clean (110) facet of W, reaction MoCl5 → MoCl4* + Cl* at a full inhibitor layer of butanal (bound by butanal → C4H7O* + ½ H2; 4.0 per nm²), less one molecule per cell,, 1.48 nm² cell, gas at 10 Pa by transition-state theory on optB88-vdW//r2SCAN+rVV10 (remark: not checked against measurements; other bonds change too; the inhibitors move aside, over an unknown barrier; the product can fall back, so it assumes a further step that takes 1 s; with estimated vibrations) => lg(r_net / s⁻¹) per site, competing pathways excluded, T = 250 °C -7.5, lg(r_net / s⁻¹) per site, competing pathways excluded, T = 400 °C -5.7, lg(r_net / s⁻¹) per site, competing pathways excluded, T = 550 °C -4.4
bare TiN(100), reaction [C4H9S]* + Y(MeCp)3 → MeCp* + [C4H9S]Y(MeCp)2 (Y(MeCp)3 = tris(methylcyclopentadienyl)yttrium) at a full inhibitor layer of butanethiol (bound by BuSH → C4H9S* + ½ H2; 5.6 per nm²), less one molecule per cell,, 1.78 nm² cell, gas at 10 Pa by transition-state theory on rev-vdW-DF2//r2SCAN+rVV10 (remark: not checked against measurements; from a constrained structure, not a true saddle; its electronic state is in doubt; the final products' energy is unknown; the reference layer relaxed to a lower form; with estimated vibrations) => lg(r_net / s⁻¹) per site, competing pathways excluded, T = 150 °C -51.2, lg(r_net / s⁻¹) per site, competing pathways excluded, T = 250 °C -41.9, lg(r_net / s⁻¹) per site, competing pathways excluded, T = 350 °C -35.5
(001)-oriented monoclinic HfO2 with an aminated surface of 3.8 NH2 bridges and 3.8 OH bridges per nm², reaction [C6H6N]* + MoO2Cl2 → Cl* + [C6H6N]MoO2Cl at a full inhibitor layer of aniline (bound by aniline + NH2* → C6H6N* + NH3; 3.8 per nm²), less one molecule per cell,, 1.06 nm² cell, gas at 10 Pa by transition-state theory on r2SCAN+rVV10 (remark: not checked against measurements; in the adsorbed product the ligand only bridges to the surface; no saddle was found; the products lie above the transition state; the slab has a lower form; with estimated vibrations) => lg(r_net / s⁻¹) per site, competing pathways excluded, T = 250 °C -0.8, lg(r_net / s⁻¹) per site, competing pathways excluded, T = 400 °C 1.1, lg(r_net / s⁻¹) per site, competing pathways excluded, T = 550 °C 1.8
bare Ru(0001), reaction Co(CO)3(NO) → Co(CO)3* + NO*, 1.01 nm² cell, gas at 10 Pa by transition-state theory on optB88-vdW//r2SCAN+rVV10 (remark: r2SCAN+rVV10 missed its lab check on sticking probabilities; the product can fall back, so it assumes a further step that takes 1 s; the saddle may be that of another motion) => lg(r_net / s⁻¹) per site, competing pathways excluded, T = 150 °C 1.4, lg(r_net / s⁻¹) per site, competing pathways excluded, T = 250 °C 1.1, lg(r_net / s⁻¹) per site, competing pathways excluded, T = 350 °C 0.9, lg(r_net / s⁻¹) per site, competing pathways excluded, T = 450 °C 0.8
clean (111) facet of Cu, reaction Ru(PhEt)(Et-chd) → Ru(Et-chd)* + PhEt* (Ru(PhEt)(Et-chd) = (1-ethyl-1,4-cyclohexadiene)(ethylbenzene)ruthenium) at a full inhibitor layer of butanethiol (bound by BuSH → C4H9S* + ½ H2; 6.1 per nm²), 1.48 nm² cell, gas at 10 Pa by transition-state theory on optB88-vdW//r2SCAN+rVV10 (remark: not checked against measurements; a surface atom is drawn up, over an unknown barrier; from a constrained structure, not a true saddle; its electronic state is in doubt; the final products' energy is unknown; the top may be a constrained point on the way into the layer; with estimated vibrations) => lg(r_net / s⁻¹) per site, competing pathways excluded, T = 150 °C -31.7, lg(r_net / s⁻¹) per site, competing pathways excluded, T = 250 °C -25.5, lg(r_net / s⁻¹) per site, competing pathways excluded, T = 350 °C -21.3
α-cristobalite SiO2(101) with 4.9 NH2 per nm², reaction Mo(CO)6 → MoC6O6(NH2)* (in which the surface's Si-N bond parts, with what it took from the surface in brackets), 1.63 nm² cell, gas at 10 Pa by transition-state theory on r2SCAN+rVV10 (remark: this method missed its lab check on sticking probabilities; the product can fall back, so it assumes a further step that takes 1 s; the slab has a lower form; the surface is metastable, as it has a lower form; with estimated vibrations) => lg(r_net / s⁻¹) per site, competing pathways excluded, T = 150 °C -12.9, lg(r_net / s⁻¹) per site, competing pathways excluded, T = 250 °C -10.4, lg(r_net / s⁻¹) per site, competing pathways excluded, T = 350 °C -9.7, lg(r_net / s⁻¹) per site, competing pathways excluded, T = 450 °C -10.2
a-Al2O3 (7.2 OH/nm²) bearing O-Ru(C6H6)(chd·H)* formed by O-H* + Ru(C6H6)(chd) → O-Ru(C6H6)(chd·H)*, reaction Ru(C6H6)(chd·H)* + H2 → RuH(C6H6)* + chd·H2, 1.11 nm² cell, gas at 10 Pa by transition-state theory on ωB97M-V//r2SCAN+rVV10 (remark: not checked against measurements; a higher saddle may lie on the way; a lower path may exist; one patch of a glass that a learned potential made; the slab has a lower form) => lg(r_net / s⁻¹) per site, competing pathways excluded, T = 150 °C -8.5, lg(r_net / s⁻¹) per site, competing pathways excluded, T = 250 °C -5.4, lg(r_net / s⁻¹) per site, competing pathways excluded, T = 350 °C -3.7, lg(r_net / s⁻¹) per site, competing pathways excluded, T = 450 °C -2.7
hydroxylated monoclinic ZrO2(-111), with 4.5 bridging OH per nm², reaction O-H* + MoO2Cl2 → O-MoO2Cl* + HCl at a full inhibitor layer of (dimethylamino)trimethylsilane (bound by SiMe3(NMe2) + H* → SiC3H9* + C2H7N; 3.0 per nm²), 1.33 nm² cell, gas at 10 Pa by transition-state theory on HSE06-D3(BJ)//r2SCAN+rVV10 (remark: not checked against measurements; from a constrained structure, not a true saddle; the top may be a constrained point on the way into the layer; with estimated vibrations) => lg(r_net / s⁻¹) per site, competing pathways excluded, T = 250 °C -8.5, lg(r_net / s⁻¹) per site, competing pathways excluded, T = 400 °C -6.9, lg(r_net / s⁻¹) per site, competing pathways excluded, T = 550 °C -5.9